Simulation summary

GGA-PBEsol run on ZnTi4As4Se(001) surface [I4/mmm, No. 139], thickness t = 7.6 Å finished: surface energy per unit area = 0.8 J/m²